Computed values

ωB97M-V//ωB97X-D3(BJ) run on gaseous AuMe(NH3), name: ammine(methyl)gold (remark: not checked against measurements) finished: ionization energy without geometry relaxation = 8.34 eV, adiabatic IE = 8.23 eV
B2GP-PLYP-D3(BJ)//ωB97X-D3(BJ) run on gaseous Al(OH), name: hydroxoaluminium (remark: not checked against measurements) finished: ionization energy without geometry relaxation = 8.96 eV, adiabatic IE = 8.86 eV